Computed values

| Crystal | Case | Theory | Remark | Result |
|---|---|---|---|---|
| B diffusion along the coincidence interface of Cu(111) with Ru(0001) | matched at 13:12 surface cells, rotated by 16.1°, Ru strained by -2.7% and -2.7% | GGA-PBEsol | the same calculation in r2SCAN missed its lab check; an idealized interface | migration barrier of the interstitial B (along [-101]) 0.80 eV; migration barrier of the interstitial B (along [1-21]) 0.80 eV |
| migration of B atoms through the bulk ruthenium lattice | - | GGA-PBEsol | the same calculation in r2SCAN missed its lab check | migration barrier of the interstitial B 1.81 eV |
| B diffusion along the coincidence interface of Cu(111) with bcc Ta(110) | matched at 14:10 surface cells, rotated by 10.2°, Ta strained by 3.1% and -2.7% | GGA-PBEsol | the same calculation in r2SCAN missed its lab check; an idealized interface | migration barrier of the interstitial B (along [-101]) 1.39 eV; migration barrier of the interstitial B (along [1-21]) 1.39 eV |
| boron diffusion along the (001) Σ5 twist boundary in fcc Ir | - | GGA-PBEsol | the same calculation in r2SCAN missed its lab check; may depend on the cell's width | migration barrier of the interstitial B (along [310]) 1.72 eV |
| B diffusion along the Σ7 (321)[-111] symmetric tilt grain boundary in bcc W | - | GGA-PBEsol | the same calculation in r2SCAN missed its lab check | migration barrier of the interstitial B (along [-111]) 0.88 eV; migration barrier of the interstitial B (along [1-45]) 4.37 eV |
| boron impurity diffusion along the Σ7 [-111](321) STGB of FCC rhodium | - | r²SCAN | this method missed its lab check | migration barrier of the interstitial B (along [-111]) 1.10 eV; migration barrier of the interstitial B (along [1-45]) 1.69 eV |